First-principles data

HSE06 ΔSCF on r2SCAN+rVV10 geometries predicts that a Cl atom (bonded to Hf, and to Si of the surface; Cl-Hf 2.65 Å, Cl-surface Si 2.21 Å) of intact adsorbed HfCp2Cl2 on dehydrated a-SiO2 surface carrying free OH groups (1.4 per nm²) alongside strained, exposed Si atoms (at a coverage of 0.69/nm²) (remark: its lab check passed, but had no case like this; one small patch, and a learned potential made the glass; the surface is metastable, as it has a lower form) has an E_B(Cl 2p3/2) (adsorbate-free surface E_vac = 0, calibrated to one experimental line) of 206.01 eV.
PBEsol ΔSCF on r2SCAN+rVV10 geometries predicts that a Cl atom (bonded to Ti of the surface) of reacted SiH3Cl (split into SiH3 (on Si and Ti) and Cl (on Ti)) on clean (001)-oriented C54 TiSi2 surface (at a coverage of 0.64/nm²) (remark: its lab check passed, but had no case like this; the thin slab distorts; the surface is metastable, as it has a lower form; other products may be lower) has a Cl 2p3/2 core-level binding energy relative to E_F (calibrated against one experimental peak) of 198.08 eV.
r2SCAN ΔSCF on r2SCAN+rVV10 geometries predicts that a Cl atom (bonded to Al; one of 2 alike) of intact adsorbed AlCl3 on clean Si0.5Ge0.5(100)-p(2×2) with buckled dimers (at a coverage of 0.82/nm²) (remark: its lab check passed, but had no case like this; one random arrangement of the alloy) has an E_B(Cl 2p3/2) (adsorbate-free surface E_vac = 0, calibrated to one experimental line) of 203.91 eV.
HSE06 ΔSCF on r2SCAN+rVV10 geometries predicts that a Cl atom (bonded to Ga of the surface) of reacted AlCl3 (split into AlCl2 (on Ga and O) and Cl (on Ga)) on pristine β-Ga2O3(010) (at a coverage of 0.73/nm²) (remark: its lab check passed, but had no case like this; the surface is metastable, as it has a lower form; other products may be lower) has an E_B(Cl 2p3/2) (adsorbate-free surface E_vac = 0, calibrated to one experimental line) of 204.25 eV.
r2SCAN ΔSCF on r2SCAN+rVV10 geometries gives a Cl atom (bonded to 3 Ir of the surface) of the adsorbed product of the step MoCl4* → MoCl3* + Cl* (earlier: MoCl5 dissociates at its bond to Cl) on clean Ir(111) (at a coverage of 0.98/nm²) (remark: its lab check passed, but had no case like this; the product may have lower forms) a Cl 2p3/2 core-level binding energy relative to E_F (calibrated against one experimental peak) of 198.64 eV.
PBEsol ΔSCF on r2SCAN+rVV10 geometries predicts that a Cl atom (in Cl3Si; bonded to Si) of reacted SiCl4 (split into Cl3Si (on Hf and O) and Cl (with no bond to the surface)) on hydroxyl-covered m-HfO2(-111) with terminal OH at 2.3/nm², bridging OH at 2.3/nm² and H2O at 2.3/nm² (at a coverage of 0.76/nm²) (remark: its lab check passed, but had no case like this; other products may be lower) has an E_B(Cl 2p3/2) (adsorbate-free surface E_vac = 0, calibrated to one experimental line) of 203.19 eV.
r2SCAN ΔSCF on r2SCAN+rVV10 geometries predicts that a Cl atom (in Cl3Ge; bonded to Ge; accepting an H bond from O; one of 3 alike) of reacted GeCl4 (split into Cl3Ge (on Si) and Cl (on Si)) on Si(100)-(2×1), with one OH and one H on each dimer, and every OH on the same side of the row (coverage 0.85 per nm²) (remark: its lab check passed, but had no case like this; the surface is metastable, as it has a lower form; includes a rearrangement of the slab; other products may be lower) has an E_B(Cl 2p3/2) (adsorbate-free surface E_vac = 0, calibrated to one experimental line) of 203.74 eV.
PBEsol ΔSCF on r2SCAN+rVV10 geometries gives a Cl atom (in Cl3Si; bonded to Si, and to Pd of the surface) of reacted SiHCl3 (split into Cl3Si (on Pd) and H (on Pd)) on clean Pd(111) (at a coverage of 0.95/nm²) (remark: its lab check passed, but had no case like this; other products may be lower) a Cl 2p3/2 core-level binding energy relative to E_F (calibrated against one experimental peak) of 198.22 eV.
r2SCAN ΔSCF on r2SCAN+rVV10 geometries gives a Cl atom (in Cl3Ti; bonded to Ti, and to Al of the surface; Cl-Ti 2.49 Å, Cl-surface Al 2.27 Å) of the adsorbed product of the step TiCl4 → TiCl3* + Cl* on clean AlN(10-10) slab (at a coverage of 1.08/nm²) (remark: its lab check passed, but had no case like this; the product may have lower forms) an E_B(Cl 2p3/2) (adsorbate-free surface E_vac = 0, calibrated to one experimental line) of 204.93 eV.
HSE06 ΔSCF on r2SCAN+rVV10 geometries predicts that a Cl atom (bonded to Si, and to Mg of the surface; Cl-Si 2.11 Å, Cl-surface Mg 2.75 Å) of intact adsorbed SiHCl3 on clean MgO(100) slab (at a coverage of 0.71/nm²) (remark: its lab check passed, but had no case like this; a bond of the surface opens) has an E_B(Cl 2p3/2) (adsorbate-free surface E_vac = 0, calibrated to one experimental line) of 204.15 eV.
RPBE ΔSCF on r2SCAN+rVV10 geometries gives a Cl atom (bonded to 3 Mo of the surface) of the adsorbed product of the step MoO2Cl2 → MoO2Cl* + Cl* on Mo(110) surface with a 1/2 ML (2×1) oxygen overlayer in threefold sites (at a coverage of 0.89/nm²) (remark: its lab check passed, but had no case like this; the product may have lower forms) a Cl 2p3/2 core-level binding energy relative to E_F (calibrated against one experimental peak) of 198.91 eV.
PBEsol ΔSCF on r2SCAN+rVV10 geometries gives a Cl atom (bonded to Ti of the surface) of reacted SiCl4 (split into Cl3Si (on O and Ti) and Cl (on Ti)) on clean anatase-TiO2(101) slab (at a coverage of 0.86/nm²) (remark: its lab check passed, but had no case like this; other products may be lower) an E_B(Cl 2p3/2) (adsorbate-free surface E_vac = 0, calibrated to one experimental line) of 203.20 eV.
r2SCAN ΔSCF on r2SCAN+rVV10 geometries gives a Cl atom (bonded to Ti of the surface) of reacted SiH3Cl (split into SiH3 (on N and Ti) and Cl (on Ti)) on clean TiN(100) slab (at a coverage of 0.86/nm²) (remark: its lab check passed, but had no case like this; other products may be lower) a Cl 2p3/2 core-level binding energy relative to E_F (calibrated against one experimental peak) of 198.75 eV.